First-principles data

## Sr$_2$Ni$_3$(0001) (space group #164), spin-unpolarized
PBE results
work function: 2.94 eV

## PdBi$_2$(331) (space group #225)
r2SCAN+rVV10 results
work function: 4.25 eV

## AcAlSi (space group Imma), (010) surface
r2SCAN results
work function: 3.07 eV

## MnP-type palladium monogermanide(101)
r2SCAN+rVV10 results
work function: 4.89 eV

## CsCl-type LaTl(210) (space group #221)
PBE results
work function: 3.09 eV

## cubic Laves phase NaPt$_2$(100)
r2SCAN results
work function: 4.43 eV

## tetragonal tungsten disilicide(110)
r2SCAN results
work function: 4.22 eV
measured: WSi2 (I4/mmm): work function = 4.62 eV

## SrLuPd2 (space group Fm-3m), (110) surface
r2SCAN results
work function: 2.64 eV

## Ba$_3$Mg$_4$Si$_4$(001) (space group #139)
PBE results
work function: 1.72 eV

## Sr$_3$Rh$_4$Pb$_4$(001) (space group #139)
PBE results
work function: 2.10 eV

## Sr$_2$Pd$_2$Tl(112) (space group #71)
r2SCAN results
work function: 2.94 eV

## SrCe$_4$Rh$_5$(010) (space group #63)
PBE results
work function: 2.35 eV

## LaAlSi$_2$(10-12) (space group #164)
r2SCAN results
work function: 3.48 eV

## KAc2Pd2Pt (space group Cmcm), (010) surface
r2SCAN+rVV10 results
work function: 1.86 eV

## CaThSc$_2$Si$_2$(001) (space group #129)
r2SCAN results
work function: 2.01 eV

## CsCl-type TiOs(211)
PBE results
work function: 3.85 eV

## LaMg2PdSi (space group I4/mmm), (001) surface
r2SCAN results
work function: 2.49 eV

## Rb$_3$W$_2$Co$_4$As$_6$(001) (space group #139), spin-unpolarized
r2SCAN results
work function: 1.58 eV

## La$_5$Tl$_3$(0001) (space group #193)
PBE results
work function: 2.70 eV

## LaYRu$_3$Ir(0001) (space group #164)
PBE results
work function: 2.54 eV

## Li$_2$Ir(11-20) (space group #191)
PBE results
work function: 3.86 eV

## Os$_2$AlB$_2$(001) (space group #139)
PBE results
work function: 4.22 eV

## CeZr$_2$Mo$_6$(0001) (space group #164)
PBE results
work function: 2.61 eV

## Ba$_2$Pd$_2$In(110) (space group #15)
r2SCAN results
work function: 1.96 eV

## hcp rhenium(10-10)
PBE results
work function: 4.68 eV
measured: work function = 5.1 eV ((10-10) face, textured ribbon)

## Hf$_4$IrTl(001) (space group #123)
r2SCAN results
work function: 4.27 eV

## LaDySi(102) (space group #62)
r2SCAN results
work function: 2.78 eV

## Zr$_2$Bi(001) (space group #139)
r2SCAN+rVV10 results
work function: 4.34 eV

## ZrGeSb (space group I4/mmm), (101) surface
r2SCAN+rVV10 results
work function: 4.59 eV

## PaPt (space group Pm-3m), (110) surface
PBE results
work function: 2.89 eV

## LaCuBC(001) (space group #129)
r2SCAN results
work function: 2.83 eV

## CaLa$_3$(111) (space group #221)
PBE results
work function: 3.05 eV